Calculated properties

- cyclo[CH(SiH3)CHCHCHCH] on Ni-terminated δ-Ni2Si(100) (axes b < a < c): detailed balance with unit sticking on RPBE//rev-vdW-DF2 (remark: the same calculation in rev-vdW-DF2 missed its lab check on binding energies) log10 of the desorption rate constant in s⁻¹ (200 °C) 2.8, log10 of the desorption rate constant in s⁻¹ (300 °C) 5.7, log10 of the desorption rate constant in s⁻¹ (400 °C) 7.7
- Al(C2H5)2(EtCp) adsorbed on Al-terminated RuAl(100): detailed balance with unit sticking on optB88-vdW//rev-vdW-DF2 (remark: the same calculation in rev-vdW-DF2 missed its lab check on binding energies) log10 of the desorption rate constant in s⁻¹ (200 °C) 0.5, log10 of the desorption rate constant in s⁻¹ (300 °C) 3.9, log10 of the desorption rate constant in s⁻¹ (400 °C) 6.3